Computed values

We ran r²SCAN+rVV10 shifted to the HSE06 gap on Al2SbP in I-42d and found that its no(589 nm) is 3.31 and its index of refraction for c-polarized light (589 nm) is 3.29. When Sr4Zn2AlSi5 in P-6m2 is calculated with DFT-r2SCAN, the mean Bader atomic volume of strontium is 19.9 Å^3, the mean Bader atomic volume of zinc is 21.1 Å^3, the mean Bader atomic volume of aluminum is 14.5 Å^3 and the mean Bader atomic volume of silicon is 30.2 Å^3. We ran DFT-r2SCAN on BaCu8Mg2V6O26 in Pm and found that its valence band effective density of states Nv at 300 K is 7.6e+19 per cm³, its energy offset ΔE to the next same-spin valence band is 0.17 eV and its absolute VBM↑–VBM↓ separation is 0.11 eV. We ran r²SCAN+U+rVV10 on CoSbO2Br in P21/m and found that its conduction-band effective mass normal to the (001) plane is 5.2 m0, its conduction-band effective mass along b is 6.7 m0 and its effective electron mass in the a direction is 14 m0. When EuMgCdP2 in P3m1 is calculated with DFT-r2SCAN, the Eu magnetic moment is 6.83 μB. We ran r²SCAN+rVV10 on C23H27N3O3S in P1 and found that its principal component of the electric field gradient at the sulfur site is -0.49 ×10²¹ V/m², its EFG asymmetry (S) is 0.72, its absolute value of the nuclear quadrupole coupling constant of sulfur is 0.830 MHz and its highest nuclear quadrupole resonance frequency of sulfur is 0.449 MHz. When alpha-cristobalite-type BeF2 is calculated with DFT-HSE06, the calculated lowest direct bandgap is 10.67 eV and the calculated band-gap energy (incl. SOC) is 10.67 eV. We ran DFT-r2SCAN on W3Ga in Pm-3n and found that its ΔHf is 0.04 eV per atom. We ran DFT-r2SCAN on β-ZrSi and found that its average Bader charge of Zr is 1.32 e and its average Bader charge of Si is -1.32 e. When LaNiAl3 in Pnma is calculated with DFT-r2SCAN, the interband imaginary permittivity ε″ at 3 eV is 16 and the interband imaginary permittivity ε″ at 5 eV is 8.9. We ran DFT-r2SCAN on Ca8Cu2Al in C2/m and found that its ΔHf is -0.02 eV per atom. When BiZnF5 in C2/c is calculated with DFT-r2SCAN, the principal component of the electric field gradient at the bismuth site is 18.3 ×10²¹ V/m², the EFG asymmetry (Bi) is 0.49, the absolute value of the nuclear quadrupole coupling constant of bismuth is 186 MHz, the highest nuclear quadrupole resonance frequency of bismuth is 30.4 MHz, the principal component of the electric field gradient at the zinc site is -7.06 ×10²¹ V/m² and the EFG asymmetry (Zn) is 0.20. When Sr2MgPd4Si3 in P-4m2 is calculated with DFT-r2SCAN, the calculated energy band gap is 0.00 eV. We ran DFT-r2SCAN on RbLi4Cu3F12 in Im-3 and found that its CIELAB lightness L* is 35, its colour parameter a* is -3, its CIELAB b* is 4 and its C*ab is 5. When K3HoOs2O9 in P-3m1 is calculated with DFT-r2SCAN, the net magnetic moment excluding 4f moments is 0.00 μB per formula unit. We ran r²SCAN+rVV10 on TlSrSeI in R3m and found that its 6s orbital population per Tl atom (occupied states) is 1.9, its normalized first moment of the occupied Tl 6s projected density of states about the VBM is -4.23 eV, its 6p orbital population per Tl atom (occupied states) is 1.0, its 4p orbital population per Se atom (occupied states) is 5.1, its normalized first moment of the occupied Se 4p projected density of states about the VBM is -1.30 eV and its 5p orbital population per I atom (occupied states) is 5.6. When KTl2AlF6 in Fm-3m is calculated with DFT-r2SCAN, the electron effective mass mn* (density of states) is 1.2 m0, the NC (300 K) is 3.3e+19 per cm³, the E_CB2 − E_CB1 is 0.97 eV, the hole effective mass is 1.4 m0, the effective hole mass for density of states calculations is 3.8 m0 and the valence band effective density of states Nv at 300 K is 1.9e+20 per cm³. When La7In in Fm-3m is calculated with DFT-r2SCAN, the bulk elastic modulus is 29 GPa. When Pd7AuAs2 in I4/mmm is calculated with DFT-r2SCAN, the 4p orbital population per As atom (occupied states) is 3.4 and the arsenic 4p band centre (filled states only, Fermi level at zero) is -5.18 eV. We ran r²SCAN+rVV10 on BaThTe4 in C2/m and found that its 5p orbital population per Ba atom (occupied states) is 6.0, its barium 5p band centre (filled states only, Fermi level at zero) is -14.05 eV, its 6d orbital population per Th atom (occupied states) is 2.5, its 5f orbital population per Th atom (occupied states) is 0.6, its thorium 5f band centre (filled states only, Fermi level at zero) is -2.23 eV and its 5s orbital population per Te atom (occupied states) is 1.8. We ran r²SCAN+U on Sr2Ti2O5 in Cc and found that its calculated energy band gap is 0.62 eV. We ran r²SCAN+rVV10 on Sn2TeSe in R-3m and found that its G is 31.9 GPa, its tensile modulus is 79.1 GPa, its Poisson's coefficient ν is 0.24, its density is 6.32 g/cm^3, its bulk modulus B is 50.6 GPa and its Ranganathan–Ostoja-Starzewski anisotropy index is 2.1. We ran DFT-r2SCAN on Mn2Pd8Sb in C2/m and found that its ΔHf is -0.39 eV per atom. We ran DFT-r2SCAN on Ni3S4 in C2/m and found that its plasma frequency ωp is 3.15 eV, its root mean square (RMS) electron velocity on the Fermi surface is 3.41 ×10⁵ m/s, its interconnect figure of merit ρλ is 18.1 ×10⁻¹⁶ Ω m², its ωp,min is 2.99 eV, its plasma frequency along the direction where it is highest is 3.28 eV and its electrical resistivity times electron mean free path (ρ·λ) for transport along the best axis is 16.6 ×10⁻¹⁶ Ω m². We ran DFT-r2SCAN on VPd5Pt4 in C2/m and found that its average Bader charge of V is 1.30 e, its average Bader charge of Pd is -0.03 e and its average Bader charge of Pt is -0.28 e. When Y3Cu2Au in P-3m1 is calculated with DFT-r2SCAN, the small-sphere absorption in water over the 400–700 nm range is 30 μm²/μm³ and the small-sphere absorption in water over the 700–1350 nm range is 6.3 μm²/μm³. We ran r²SCAN+rVV10 on Na3Li3HgBr8 in R-3m and found that its 5d orbital population per Hg atom (occupied states) is 10, its normalized first moment of the occupied Hg 5d projected density of states about the VBM is -5.48 eV, its 4p orbital population per Br atom (occupied states) is 5.7 and its normalized first moment of the occupied Br 4p projected density of states about the VBM is -1.57 eV. We ran DFT-HSE06 on CeYCu2O2Te2 in P4mm and found that its calculated energy band gap is 2.01 eV. When Au8In2Bi in P-1 is calculated with DFT-r2SCAN, the C45 is 0.8 GPa, the C46 is -2.0 GPa and the C56 is 0.1 GPa. We ran r²SCAN+rVV10 on CuGaI3Cl in P1 and found that its ΔHf is -0.61 eV per atom. When Ta2Be in I4/mcm is calculated with DFT-r2SCAN, the small-sphere absorption in water over the 400–700 nm range is 14 μm²/μm³ and the small-sphere absorption in water over the 700–1350 nm range is 4.2 μm²/μm³. When Y2RhIrIn4 in Amm2 is calculated with DFT-r2SCAN, the density of states at the Fermi level with spin-orbit coupling is 0.54 per eV per atom.